First-principles data

The reaction toluidine → C7H8N* + H* (by N-H scission, with the H going to the surface's N; toluidine = p-toluidine) on clean TiN (100) facet (1.16 nm² periodic slab model) was studied in r2SCAN+rVV10, where its H–N separation at the saddle point for the bond that forms equals 1.25 Å, its N–H separation at the saddle point for the bond that breaks equals 1.39 Å and its lower bound on ν_imag of the transition state equals 1216 cm^-1.
Within HSE06 on r2SCAN geometries, a Zn atom (bonded to 5 O; 3.81 Å from the defect) at an O vacancy (charge +2; the missing O was bonded to 1 Ga and 2 Zn; nearest metals Zn at 2.0 Å, Zn at 2.0 Å, Ga at 2.6 Å, Ga at 2.9 Å and In at 3.7 Å) in amorphous InGaZnO4 (remark: such values missed their lab check; a learned potential made the glass; includes a lasting rearrangement of the glass) is found to have a ⁶⁷Zn quadrupole coupling constant (C_Q) of -26.3 MHz.
acetylacetone (enol) adsorbed on fluorinated bixbyite Y2O3(111), with 3.1 bridging F per nm² (adsorbed without dissociation, 0.52/nm²) was studied in RPBE-D3//r2SCAN+rVV10 (remark: not checked against measurements; at best metastable, as a reacted form is lower in r2SCAN+rVV10), where its energy of adsorption, negative when adsorption is favorable equals -0.84 eV.
Within optB88-vdW//rev-vdW-DF2, CH3CH2CH2CH3* on W(110) (remark: the same calculation in rev-vdW-DF2 missed its lab check on binding energies) is found to have a G_ads (harmonic), 10 Pa, 200 °C of 0.57 eV, a G_ads (harmonic), 10 Pa, 300 °C of 0.80 eV and a G_ads (harmonic), 10 Pa, 400 °C of 1.03 eV.